{"compound": "elementary step CO* → C* + O* on CoAl(110) (Al/Co-terminated)", "method": "rev-vdW-DF2", "remark": "not checked against measurements", "ΔE of reaction with adsorbates at infinite separation [eV]": 0.25}
{"compound": "reaction Ni(tmeda)Cl2* → Ni(tmeda)Cl* + Cl* on Al/Ni-terminated NiAl(110) precovered with 5.5 C2H5 per nm²", "system": "1.64 nm² cell, tmeda: tetramethylethylenediamine", "method": "rev-vdW-DF2", "remark": "this method missed its lab check on clean surfaces' barriers; the layer has a lower arrangement that the search missed; the saddle has no imaginary mode on a rigid slab; the layer rearranges into a higher form than its reference, and a lower one may exist; the search may have missed a lower arrangement of the layer; it binds differently on the clean surface", "transition-state energy relative to that on the clean surface, both referenced to the gas phase [eV]": 0.86}
{"compound": "t-phase Hf0.5Zr0.5O2 (space group P42/nmc) with 3.12 cation% Sr and 3.12 cation% W", "system": "zero external stress, random alloy modelled by one Hf15Zr15SrWO64 SQS", "method": "DFT-HSE06", "remark": "the same calculation in r2SCAN+rVV10 missed its lab check; the tetragonal cell is distorted, and is tetragonal only on average; linear only in small fields", "mean static k value at fixed strain": 44.7, "ε_min^S (static, smallest principal value)": 20.3, "middle eigenvalue of the static dielectric tensor at fixed strain": 46.2, "highest principal static relative permittivity at constant strain": 67.6}
{"compound": "monoclinic ZrO2", "space_group": "P21/c", "system": "Au on Zr's site, charge +1", "method": "DFT-r2SCAN", "remark": "such values missed their lab check", "O 1s BE(defective) − BE(pristine), initial state only, single atom, 4th highest value of 4 kinds of site at 2.0 Å from the defect centre [eV]": 1.03, "initial-state ΔBE(O 1s) w.r.t. perfect crystal (one atom at r = 2.0 Å from defect center, 3rd highest value of 4 site types at this r) [eV]": 1.19, "initial-state O 1s core-level shift (ΔBE) from pristine bulk for one atom in the shell 2.0 Å from the defect center, ranked 2nd of the shell's 4 site classes by decreasing value [eV]": 1.30, "initial-state O 1s BE shift vs. pristine bulk (one atom at 2.0 Å from the defect center, highest-valued of 4 distinct environments there) [eV]": 1.54, "initial-state O 1s BE shift vs. pristine bulk (one atom at 2.1 Å from the defect center, lower-valued of 2 distinct environments there) [eV]": 0.83, "initial-state O 1s core-level shift (CLS, binding-energy scale) from pristine bulk for one atom in the shell 2.1 Å from the defect center, higher in value of the shell's 2 site classes [eV]": 0.98}
{"compound": "the gas-phase silylation Cu(dmap)2 + SiHCl3 → Cu(SiCl3)(dmap) + Hdmap", "system": "Hdmap: 1-dimethylamino-2-propanol, dmap: 1-dimethylamino-2-propoxide", "method": "PW6B95-D3(BJ)//ωB97X-D3(BJ)", "remark": "not checked against measurements", "transition-state enthalpy at 298 K relative to the separated reactants, doublet path, step 1 of 2 [kJ mol⁻¹]": 12.8}
{"compound": "hafnium(IV) oxide", "space_group": "Pca2_1, orthorhombic", "system": "Lu replacing Hf (Lu_Hf), charge 0, spin 1/2, about C1 symmetry, nucleus: Hf with 7 O at 2.09 to 2.22 Å, 2.12 Å from the atom with the most spin", "method": "DFT-HSE06", "remark": "a lower, rearranged state exists; the defect's images may have set the spin's place; the electron may be partly the host's own", "net spin within the atom's Voronoi cell [electrons]": -0.007, "l = 1 component of the spin population in the atom's PAW sphere [electrons]": -0.001, "N_d↑ − N_d↓ in the atom's PAW sphere [electrons]": -0.007}
{"compound": "clean (100) surface of MgO", "system": "Sn atom (bonded to 4 N, and to O of the surface) of intact adsorbed Sn(NMe2)4, θ = 0.71 nm⁻²", "method": "r2SCAN on r2SCAN+rVV10 geometries", "ground-state partial charge on Sn from Bader analysis [e]": 2.12, "Bader charge of Sn with the core hole (hole charge included) [e]": 2.29, "Bader electrons gained by the adsorbate upon core-hole creation (overestimates the charge transfer)": 0.21}
{"compound": "HfZrO4", "space_group": "Pc", "system": "Rh on Hf's site, net spin 1 μB at charge -2 and 0 μB at charge -3, in a metastable form at charge -2", "method": "DD-r2SCAN", "(2-/3-) triple acceptor level above the valence band [eV]": 4.12, "(2-/3-) triple acceptor level below the conduction band [eV]": 2.21}
{"compound": "rhombohedral perovskite lanthanum aluminium oxide", "system": "interstitial Br diffusion, path: the lowest for long-range travel, charge -1", "method": "DFT-PBEsol", "remark": "rough, as the host's stress is far from linear; a rival form or path lies close; an unconfirmed saddle; not checked against measurements", "ΔP_min, lowest principal value of the transition-state elastic dipole tensor less the orientational average of the ground-state one (P > 0 for expansion) [eV]": -4.0, "middle eigenvalue of ΔP = P_saddle − ⟨P_ground state⟩, with ⟨ ⟩ the average over orientations (positive for lattice expansion) [eV]": 1.5, "highest principal value of the activation elastic dipole tensor (saddle point minus orientation-averaged ground state, positive for expansion) [eV]": 5.3}
{"compound": "chlorinated rutile TiO2(110), with 2.6 terminal Cl and 2.6 bridging Cl per nm²", "system": "surface Ti atom (bonded to 5 O, and to O of the adsorbate; 2.6 Å below the adsorbate-free surface's top heavy atom) beside intact adsorbed MeOH, θ = 0.87 nm⁻²", "method": "HSE06 ΔSCF on r2SCAN+rVV10 geometries", "remark": "its lab check passed, but had no case like this; the substrate's Ti line converged slowly; less sure, as electrons probably drifted into a level that the hole pulls down; less sure for a transition metal in a compound", "E_B(Ti 2p3/2) − E_B(substrate Ti 2p3/2) [eV]": 0.10}
{"compound": "exit-channel complex of the gas-phase NbH3Cl2 + AlH3 → NbH4Cl + AlH2Cl ligand exchange", "system": "2S+1 = 1", "method": "ωB97X-D3(BJ)", "scissile Nb–Cl bond distance [Å]": 3.51, "Mayer bond index of the Nb-Cl bond that the reaction cleaves": 0.06, "scissile Al–H bond distance [Å]": 1.73, "Mayer bond index of the Al-H bond that the reaction cleaves": 0.45, "r_Nb–H (bond formed during the reaction) [Å]": 1.88, "Nb-H Mayer bond order (bond formed by the reaction)": 0.51}
{"compound": "aluminium nitride", "system": "Sc replacing Al neighboring Li replacing Al (Sc_Al–Li_Al), charge +1, spin 3/2, about Cs symmetry, nucleus: Al with 4 N at 1.87 to 1.89 Å, 3.81 Å from the atom with the most spin, mean of 2 alike", "method": "DFT-HSE06", "quadrupole coupling constant C_Q(²⁷Al) [MHz]": 3.75, "nuclear quadrupole coupling asymmetry η": 0.49, "net spin within the atom's Voronoi cell [electrons]": -0.003, "N_s↑ − N_s↓ in the atom's PAW sphere [electrons]": -0.003, "l = 1 component of the spin population in the atom's PAW sphere [electrons]": -0.005, "N_d↑ − N_d↓ in the atom's PAW sphere [electrons]": 0.004}
{"compound": "V_O + H near the interface of m-HfO2(001) on amorphous SiO2", "system": "within non-crystalline SiO2, 2.0 Å from interface no. 1", "method": "TASK", "remark": "one site in one model; one charge is only metastable; the passivant doesn't stay bonded at the defect; includes a wider rearrangement of the stack; the same calculation in HSE06 missed its lab check", "height of the +2/+1 charge-state transition level above the valence band maximum of monoclinic HfO2 [eV]": -0.19}
{"compound": "the gas-phase protolysis SiCl(CH3)3 + PH3 → CH3Si(CH3)2PH2 + HCl", "method": "ωB97M-V//ωB97X-D3(BJ)", "298 K reaction enthalpy [kJ mol⁻¹]": 95.5, "ΔG of reaction at 100 °C and 1 bar [kJ mol⁻¹]": 93.6, "ΔG of reaction at 200 °C and 1 bar [kJ mol⁻¹]": 92.9, "ΔG of reaction at 300 °C and 1 bar [kJ mol⁻¹]": 92.1, "ΔG of reaction at 400 °C and 1 bar [kJ mol⁻¹]": 91.1}
{"compound": "gaseous GeCl2(NCMe)", "system": "name: (acetonitrile)dichlorogermanium", "method": "binary-encounter-Bethe (BEB) theory on Hartree-Fock orbitals with an ωB97M-V threshold", "remark": "this method missed its lab check", "maximum total electron-impact ionization cross section [Å²]": 15.9}
{"compound": "amorphous In-Ga oxide (In:Ga = 1:5)", "system": "O atom (neighbours Ga at 1.78 Å (which has 4 O), Ga at 1.98 Å (5 O), In at 2.11 Å (6 O)), defect-free, quenched sample 3, 1 eV broadening, energy scale calibrated to ZnO's measured peak", "method": "r2SCAN with a full core hole", "remark": "not checked against measurements; a learned potential made the glass", "oxygen K-edge photoabsorption cross section at peak 1 of 4 [Mb]": 1.19, "O K-edge XAS peak cross-section (peak 2 of 4) [Mb]": 0.81, "oxygen K-edge X-ray absorption cross section at peak 3 of 4 [Mb]": 0.63, "O K-edge absorption cross section at the 4th of 4 peaks [Mb]": 0.41}